Simulation summary

Q: What does r2SCAN+rVV10 give for AlBW MAB phase?
A: The DOS within ~0.4 eV of E_F is 0.191 states/eV per atom.

Q: What does GW (G0W0 from PBE) give for Ge4S2SeTe (No. 6) (1 + 1 superlattice)?
A: The calculated electronic band gap is 1.13 eV.

Q: What does PET-MAD-S 1.6 (machine-learned potential) give for ZnCdTi2C2Se2 (Pmm2) (1 + 1 superlattice)?
A: The ΔH_f is -0.30 eV per atom.

Task: estimate the Stillinger-Weber (force field) result for CdSSeZn (No. 115) (4 + 4 superlattice).
Answer: mean atomic volume 23.7 Å³ per atom